Calculated properties

formula  symmetry  case  theory  remark  result
MoNbSi6W  #42  +1.6% biaxial strain in the (001) plane, other dimensions held  DFT-LDA  -  density of states N(E) averaged over approximately EF ± 0.2 eV 0.300 states/eV per atom
CoO3Sc  #167  -  PET-OMat-S (machine-learned potential)  -  lowest optical phonon frequency at Γ (imaginary shown as negative) -198.4 cm^-1
ScAlN2  P3m1  at 6 GPa  DFT (PBE)  -  static dielectric constant ε0 11.4
Br2HfP2Zr  -  atomically thin sheet, on the lattice of HfZrP2Cl2  DFT (PBE)  doubtful  average electron effective mass 5.99 m_e
AlHgIn  #216  -  SevenNet-0 (machine-learned potential)  -  C11 37.19 GPa; C12 44.86 GPa; C44 0.49 GPa
GeMgN2  #160  at 10 GPa  PET-OMAD-S (machine-learned potential)  -  cell volume per atom 11.2 Å³ per atom
In3Mg  #123  started as Cmmm  SevenNet-l3i5 (machine-learned potential)  -  cell volume per atom 25.6 Å³ per atom
Ge7Sn5  #5  -  DFT (PBEsol)  -  cell volume per atom 24.2 Å³ per atom